{"formula": "tetragonal LaAuAl3", "sg": "I4mm", "xc": "r2SCAN+rVV10", "density of electronic states g(E) within roughly 0.2 eV on either side of the Fermi level [states/eV per atom]": 0.237}
{"formula": "δ′-niobium mononitride", "case": "(11-20)-plane biaxial strain: -2%", "xc": "r2SCAN", "remark": "doubtful: it includes the strain energy of another functional's geometry", "strain energy per atom [meV atom⁻¹]": 33.71}
{"formula": "rhombohedral KHgAs3O6", "sg": "R3", "xc": "PBEsol", "elastic stiffness constant C33 [GPa]": 57.39, "elastic stiffness constant C44 [GPa]": 7.68, "isotropic Poisson ratio (VRH)": 0.372, "vL (polycrystal) [km/s]": 3.008, "polycrystalline transverse sound velocity [km/s]": 1.356, "Debye temperature from elastic constants [K]": 169.7}
{"formula": "monoclinic Li4YTaO6", "sg": "C2", "xc": "GW (G0W0@PBE)", "calculated minimum direct energy gap [eV]": 5.922}
{"formula": "monoclinic Y2Sc3AlN6", "sg": "Cm", "xc": "PET-OMAD-S (machine-learned potential)", "GH [GPa]": 121.2, "E_Hill [GPa]": 296.9, "isotropic Poisson ratio (VRH)": 0.224, "vL (polycrystal) [km/s]": 8.347, "polycrystalline transverse sound velocity [km/s]": 4.976, "Debye temperature from elastic constants [K]": 716.8}
{"formula": "InI3", "case": "sheet", "xc": "PBE", "remark": "doubtful", "harmonic mean of the directional hole effective masses [m0]": 0.707}
{"formula": "cubic ordered V3Sn0.5Ge0.5", "sg": "Pm-3", "xc": "SevenNet-0 (machine-learned potential)", "ΔHf [eV per atom]": -0.20}
{"formula": "KNaP2O6", "sg": "R3", "xc": "SevenNet-0 (machine-learned potential)", "ΔHf [eV per atom]": -1.90}
{"formula": "trigonal lanthanum yttrium oxide (LaYO3)", "sg": "P3m1", "case": "(0001)-plane biaxial strain: -2.4%", "xc": "rev-vdW-DF2", "strain energy per atom [meV atom⁻¹]": 14.85, "half-trace of the in-plane stress tensor (compression negative) [GPa]": -6.682}
{"formula": "tetragonal PbCdCl4", "sg": "P4/mmm", "xc": "TPSS", "remark": "doubtful: it includes the strain energy of another functional's geometry", "ΔHf [eV per atom]": -1.04}
{"formula": "hexagonal ordered Sn0.5Si0.5C", "sg": "P63mc", "case": "+1.5% [1-100]/[0001] shear strain", "xc": "revPBE", "remark": "doubtful", "average electron effective mass [m0]": 0.31}
{"formula": "tetragonal ErAgOS", "sg": "I-4m2", "xc": "SevenNet-0 (machine-learned potential)", "mean atomic volume [Å3/atom]": 17.8}